| formula | symmetry | system | theory | remark | result |
|---|---|---|---|---|---|
| BaAuZnIn | R3m, rhombohedral | (11-20) face, 9.1 Å slab | optPBE-vdW | doubtful: it includes the strain energy of another functional's geometry | surface energy σ 0.60 J m⁻² |
| YIn6GaN8 | P-42m | Hg substituting for In (site 3 of 3), 1 in 12 | DFT-r2SCAN | - | net spin magnetic moment per cell 1 μB; maximum site-projected spin moment 0.164 μB |
| TaRuAu | I4mm, tetragonal | - | LAK | doubtful: it includes the strain energy of another functional's geometry | formation enthalpy -0.20 eV atom⁻¹ |
| Cu2CdGeTe4 | I-42m | Tl substituting for Cd, 1 in 4 | DFT-HSE06 | - | calculated energy gap between occupied and unoccupied states 0.000 eV |
| NbWIrO9 | P3, trigonal | neutral H at an interstitial site, pure-element reservoirs, 36-atom supercell | DFT-HSE06 | doubtful: it includes the strain energy of another functional's geometry | defect formation enthalpy ΔHf -2.29 eV |
| TiMoB4 | P6/mmm, hexagonal | C substitutional on B, 1 of 16 replaced | MS-PBEl | doubtful: it includes the strain energy of another functional's geometry | substitution energy 2.19 eV |
| Ga3Al5N7As | Cm | - | v2-sregTM | - | electronic density of states near the Fermi level (within about 0.4 eV) 0.029 states/eV per atom |
| ScZr9In2 | P4/mmm, tetragonal | neutral Sc-on-In antisite, supercell of 24 atoms | HISS | - | electronic density of states near the Fermi level (within about 0.4 eV) 0.839 states/eV per atom |